{"compound": "hydroxyl-covered (-111) face of monoclinic-phase HfO2 with 2.3 singly coordinated and 2.3 bridging OH species per nm²", "system": "reaction RuCp2 → Ru(C5H5)* + C5H5* (RuCp2 = bis(cyclopentadienyl)ruthenium), 1.31 nm² of surface per supercell", "method": "r2SCAN+rVV10", "remark": "this method missed its lab check on barriers", "transition-state energy referenced to the reactants at infinite separation [eV]": 1.14}
{"compound": "(0001) surface of wurtzite CoO bearing 5.7 bridging OH groups per square nanometre, representing cobalt native oxide", "system": "reaction Ru(EtCp)2 → C14H17Ru* + H* (by C-H scission, and then H2O leaves to the gas; Ru(EtCp)2 = bis(ethylcyclopentadienyl)ruthenium) at a full inhibitor layer of 3-hexyne (bound by hexyne + H* → C6H11*; 2.8 per nm²), 1.40 nm² of surface per supercell", "method": "rev-vdW-DF2//r2SCAN+rVV10", "remark": "not checked against measurements; from a constrained structure, not a true saddle; the highest top is that of the by-product's leaving; the true top may be higher; this method nearly closes the oxide's gap", "transition-state energy referenced to the reactants at infinite separation [eV]": 2.15, "Ea from the adsorbed state [eV]": 2.72, "energy of an earlier top, at which the bonds change (relative to the separated reactants) [eV]": 2.09}
{"compound": "clean Mo(110) surface", "system": "reaction MoO2Br2 → MoO2Br* + Br* at a full inhibitor layer of butanethiol (bound by BuSH → C4H9S* + ½ H2; 5.9 per nm²), 1.54 nm² of surface per supercell", "method": "rev-vdW-DF2//r2SCAN+rVV10", "remark": "not checked against measurements; the inhibitors move aside, over an unknown barrier; the top may be a constrained point on the way into the layer", "transition-state energy referenced to the reactants at infinite separation [eV]": 1.44}
{"compound": "amorphous Al2O3 with 7.2 OH per 100 Å² of surface", "system": "reaction O-H* + ZnEt2 → O-ZnEt* + C2H6 (ZnEt2 = diethylzinc) at a full inhibitor layer of (dimethylamino)trimethylsilane (bound by SiMe3(NMe2) + H* → SiC3H9* + C2H7N; 2.7 per nm²), 1.11 nm² of surface per supercell", "method": "r2SCAN+rVV10", "remark": "not checked against measurements; one patch of a glass that a learned potential made; the slab has a lower form", "transition-state energy referenced to the reactants at infinite separation [eV]": -0.03, "Ea from the adsorbed state [eV]": 0.71, "transition-state destabilization by the inhibitor (positive if raised), inhibited minus uninhibited surface at their respective best sites [eV]": 0.67, "reaction energy to the adsorbed products, relative to the separated reactants [eV]": -1.68, "reaction energy from the separated reactants to the separated products [eV]": -1.38}
{"compound": "clean TiN (100) facet", "system": "reaction GaCl3 → GaCl2* + Cl* at a full inhibitor layer of butanethiol (bound by BuSH → C4H9S* + ½ H2; 5.6 per nm²), 1.78 nm² of surface per supercell", "method": "optB88-vdW//r2SCAN+rVV10", "remark": "not checked against measurements; from a constrained structure, not a true saddle; the inhibitors move aside, over an unknown barrier; the reference layer relaxed to a lower form; the top may be a constrained point on the way into the layer", "transition-state energy referenced to the reactants at infinite separation [eV]": 1.01, "transition-state destabilization by the inhibitor (positive if raised), inhibited minus uninhibited surface at their respective best sites [eV]": 4.07}
{"compound": "clean Ru(0001) surface", "system": "reaction Ru(tmm)(CO)3 → C7H5O3Ru* + H* (by C-H scission; Ru(tmm)(CO)3 = tricarbonyl(trimethylenemethane)ruthenium) at a full inhibitor layer of imidazole (bound by imidazole → C3H3N2* + ½ H2; 4.4 per nm²), 1.57 nm² of surface per supercell", "method": "r2SCAN+rVV10", "remark": "not checked against measurements; the inhibitors move aside, over an unknown barrier; the top may be a constrained point on the way into the layer", "transition-state energy referenced to the reactants at infinite separation [eV]": 0.56, "transition-state destabilization by the inhibitor (positive if raised), inhibited minus uninhibited surface at their respective best sites [eV]": 4.19}
{"compound": "amorphous SiO2 with 4.1 OH per 100 Å² of surface", "system": "reaction [C6H5O]* + MoCl5 → Cl* + [C6H5O]MoCl4 at a full inhibitor layer of phenol (bound by phenol + OH* → C6H5O* + H2O; 4.1 per nm²), less one molecule per cell,, 1.45 nm² of surface per supercell", "method": "optB88-vdW//r2SCAN+rVV10", "remark": "not checked against measurements; an unconfirmed saddle; one patch of a glass that a learned potential made; the slab has a lower form", "transition-state energy referenced to the reactants at infinite separation [eV]": 0.63, "Ea from the adsorbed state [eV]": 1.50}
{"compound": "clean W(110) surface", "system": "reaction TaCl5 → TaCl4* + Cl* at a full inhibitor layer of aniline (bound by aniline → C6H6N* + ½ H2; 2.7 per nm²), less one molecule per cell,, 1.48 nm² of surface per supercell", "method": "r2SCAN+rVV10", "remark": "not checked against measurements", "transition-state energy referenced to the reactants at infinite separation [eV]": -3.28, "Ea from the adsorbed state [eV]": 0.52, "reaction energy to the adsorbed products, relative to the separated reactants [eV]": -3.39}
{"compound": "AlN(0001), with NH2 on three in four of the top Al atoms and NH3 on the rest, carrying the product of Ru(chd)(CO)3 → Ru(chd)(CO)2* + CO", "system": "reaction Ru(chd)(CO)2* + H2 → Ru(chd)(CO)(H2)* + CO (with further changes of bonds), 1.00 nm² of surface per supercell", "method": "r2SCAN+rVV10", "remark": "not checked against measurements; a higher saddle may lie on the way; the ligand could probably leave far faster unaided; the polar slab has an unscreened field; the reference surface relaxed to a lower form; the saddle may be that of another motion; the surface rearranged as it relaxed", "transition-state energy referenced to the reactants at infinite separation [eV]": 2.20}
{"compound": "NH2/NH-terminated amorphous Si3N4 (4.3 NH2/nm², 4.3 NH/nm²)", "system": "reaction N-[C6H12BO2]* + Ru(EtCp)2 → N-Ru(EtCp)* + [C6H12BO2]EtCp (Ru(EtCp)2 = bis(ethylcyclopentadienyl)ruthenium) at a full inhibitor layer of pinacolborane (bound by HBpin + H* → BC6H12O2* + H2; 1.7 per nm²), less one molecule per cell,, 1.16 nm² of surface per supercell", "method": "optB88-vdW//r2SCAN+rVV10", "remark": "not checked against measurements; from a constrained structure, not a true saddle; its edge-sharing tetrahedra may be unusually reactive; one patch of a glass that a learned potential made; the slab has a lower form", "transition-state energy referenced to the reactants at infinite separation [eV]": 4.60, "Ea from the adsorbed state [eV]": 6.09}
{"compound": "clean Ir(111) surface", "system": "reaction Ru(EtCp)2 → C14H17Ru* + H* (by C-H scission; Ru(EtCp)2 = bis(ethylcyclopentadienyl)ruthenium), 1.02 nm² of surface per supercell", "method": "RPBE//r2SCAN+rVV10", "remark": "r2SCAN+rVV10 missed its lab check on barriers; a higher saddle may lie on the way; crowded by its periodic images", "transition-state energy referenced to the reactants at infinite separation [eV]": 1.74}
{"compound": "clean Cu(110) surface", "system": "reaction [C5H14NSi]* + HfCl4 → Cl* + [C5H14NSi]HfCl3* at a full inhibitor layer of (dimethylamino)trimethylsilane (bound by SiMe3(NMe2) → SiC5H14N* + ½ H2; 1.9 per nm²), 1.08 nm² of surface per supercell", "method": "rev-vdW-DF2//r2SCAN+rVV10", "remark": "not checked against measurements; from a constrained structure, not a true saddle; the top may be a constrained point on the way into the layer", "transition-state energy referenced to the reactants at infinite separation [eV]": -0.37}
{"compound": "a-MoO3 surface (4.1 OH nm⁻²) representing the native oxide of molybdenum", "system": "reaction C6H11O* + H2O → C6H12O + OH* at a full inhibitor layer of 3-hexyne (bound by hexyne + H* → C6H11*; 2.7 per nm²), 1.46 nm² of surface per supercell", "method": "r2SCAN+rVV10", "remark": "this method missed its lab check on layers' densities and losses; a higher saddle may lie on the way; one patch of a glass that a learned potential made; the reference surface relaxed to a lower form", "transition-state energy referenced to the reactants at infinite separation [eV]": 0.80}
{"compound": "clean Ta(110) surface", "system": "reaction MoCl5 → MoCl4* + Cl* at a full inhibitor layer of aniline (bound by aniline → C6H6N* + ½ H2; 2.4 per nm²), less one molecule per cell,, 1.23 nm² of surface per supercell", "method": "r2SCAN+rVV10", "remark": "not checked against measurements", "transition-state energy referenced to the reactants at infinite separation [eV]": -7.28, "Ea from the adsorbed state [eV]": 0.32, "reaction energy to the adsorbed products, relative to the separated reactants [eV]": -7.46}
{"compound": "hydroxyl-covered hexagonal La2O3(0001) (OH coverage 10.0 nm⁻²)", "system": "reaction [C4H9S]* + Hf(NMe2)4 → NMe2* + [C4H9S]Hf(NMe2)3 (Hf(NMe2)4 = tetrakis(dimethylamido)hafnium) at a full inhibitor layer of butanethiol (bound by BuSH + OH* → C4H9S* + H2O; 5.8 per nm²), less one molecule per cell,, 1.20 nm² of surface per supercell", "method": "rev-vdW-DF2//r2SCAN+rVV10", "remark": "not checked against measurements; from a constrained structure, not a true saddle; other bonds change too; the slab has a lower form; the surface has many forms, and lower ones may exist", "transition-state energy referenced to the reactants at infinite separation [eV]": 3.93, "Ea from the adsorbed state [eV]": 4.55}
{"compound": "bare C54-TiSi2(001)", "system": "reaction Hf(NMe2)4 → Hf(NMe2)3* + NMe2* (Hf(NMe2)4 = tetrakis(dimethylamido)hafnium) at a full inhibitor layer of ethanol (bound by EtOH → C2H5O* + H*; 5.1 per nm²), 1.57 nm² cell", "method": "rev-vdW-DF2//r2SCAN+rVV10", "remark": "not checked against measurements; from a constrained structure, not a true saddle; the inhibitors move aside, over an unknown barrier; the slab has a lower form", "transition-state energy referenced to the reactants at infinite separation [eV]": 2.20, "Ea from the adsorbed state [eV]": 2.70, "transition-state destabilization by the inhibitor (positive if raised), inhibited minus uninhibited surface at their respective best sites [eV]": 4.81}